| Crystal | Symmetry | Theory | Result |
|---|---|---|---|
| monoclinic Tl2FeGaS4 | C2 | r²SCAN+rVV10 | largest local moment 3.63 μB; saturation magnetization 0.00 T; energy by which FM order is favored over the best competing order -38 meV per magnetic atom |
| tetragonal Hf2MoSi2 | P4/mbm | r²SCAN | calculated density 10.19 g/cm3; E_coh 6.35 eV atom⁻¹; electronic density of states at the Fermi level N(E_F) 0.271 per eV per atom |
| Sn2TaS2 | R-3m | vdW-DF-cx | average volume per atom 22.0 A^3/atom |
| rhombohedral ThHfZr2N4 | R3m | r²SCAN+rVV10 | E_form -1.95 eV atom⁻¹ |
| BaAg2SnS4 | I222 | HSE06 with spin-orbit coupling | ΔE_valley (VBM, HSE06) 0.000 meV |
| LiZrGe | P-62m | r²SCAN | calculated density 5.46 g/cm3; energy above the convex hull of competing phases 83 meV atom⁻¹; E_coh 4.31 eV atom⁻¹; electronic density of states at the Fermi level N(E_F) 0.19 per eV per atom |
| tetragonal SrAu4In2 | I4/mmm | r²SCAN | calculated density 12.19 g/cm3; energy above the convex hull of competing phases 29 meV atom⁻¹; E_coh 3.39 eV atom⁻¹; electronic density of states at the Fermi level N(E_F) 0.29 per eV per atom |
| hexagonal Zr3Ru3As2Te | P-62m | r²SCAN | magnetic moment 0.00 Bohr magnetons per atom |